## gaseous NFBr⁺, singlet, cation of: bromofluoronitrogen
ωB97X-D3(BJ) results
zero point energy (ZPE): 0.154 eV

## gaseous ClCO, name: chloroformyl radical
ωB97X-D3(BJ) results
zero point energy (ZPE): 0.185 eV

## gaseous GeCl2(NMe2)2, name: dichlorobis(dimethylamino)germane
ωB97X-D3(BJ) results
zero point energy (ZPE): 4.606 eV

## gaseous Al(acac)3⁻, doublet, anion of: tris(acetylacetonato)aluminium
ωB97X-D3(BJ) results
zero point energy (ZPE): 9.225 eV

## gaseous SiMe3(NEt2)⁺, doublet, cation of: (diethylamino)trimethylsilane
ωB97X-D3(BJ) results
zero point energy (ZPE): 6.871 eV

## gaseous TiEtCl, name: chloro(ethyl)titanium
ωB97X-D3(BJ) results
zero point energy (ZPE): 1.735 eV

## gaseous AsH2(SH)⁻, doublet, anion of: (sulfanyl)arsine
ωB97X-D3(BJ) results
zero point energy (ZPE): 0.597 eV
harmonic wavenumber of the lowest-frequency vibration: 102 1/cm
maximum harmonic vibrational wavenumber: 2743 1/cm

## gaseous AsOF, name: fluorooxoarsenic
ωB97X-D3(BJ) results
zero point energy (ZPE): 0.129 eV

## gaseous HfCl2I, name: dichloroiodohafnium
ωB97X-D3(BJ) results
zero point energy (ZPE): 0.073 eV

## gaseous Si(NH2)(OMe)⁻, doublet, anion of: amido(methoxo)silicon
ωB97X-D3(BJ) results
remark: more diffuse functions might bind the anion more; the ion is at best metastable
zero point energy (ZPE): 1.800 eV

## gaseous InH(NH3)⁻, doublet, in loosely held pieces, anion of: amminehydridoindium
ωB97X-D3(BJ) results
zero point energy (ZPE): 1.087 eV
harmonic wavenumber of the lowest-frequency vibration: 94 1/cm
maximum harmonic vibrational wavenumber: 3608 1/cm

## gaseous RuF(NH2), name: amidofluororuthenium
ωB97X-D3(BJ) results
zero point energy (ZPE): 0.698 eV
harmonic wavenumber of the lowest-frequency vibration: 94 1/cm
maximum harmonic vibrational wavenumber: 3668 1/cm